{"formula": "alpha-quartz SiO2", "sg": "P3221", "case": "Al on Si's site next to Ge on Si's site, net spin 2 μB at charge +1 and 1 μB at charge 0, in a metastable form at charge +1", "xc": "DFT-HSE06", "remark": "the pair isn't bound at some charges; such values missed their lab check", "effective phonon energy at charge +1, +1/0 configuration coordinate [meV]": 28, "Franck–Condon relaxation energy in charge state 0 after a vertical transition from charge state +1 [eV]": 1.00, "SHR in charge state 0, from the geometry of charge state +1": 21, "effective phonon energy at charge 0, +1/0 configuration coordinate [meV]": 36, "emission linewidth at 0 K for electron capture by the +1 charge state [eV]": 0.57}